Computed values

When an O atom (bonded to 2 In and 1 Zn; 3.89 Å from the defect) at interstitial H (charge +1; as a hydroxyl; nearest metals Zn at 2.2 Å, Ga at 2.4 Å, Zn at 2.6 Å, Zn at 2.7 Å and In at 2.7 Å) in amorphous InGaZnO4 (cooled at 270 K/ps) is calculated with HSE06 on r2SCAN geometries (remark: such values missed their lab check; a learned potential made the glass), the ¹⁷O quadrupole coupling C_Q (eQV_zz/h) is 4.93 MHz.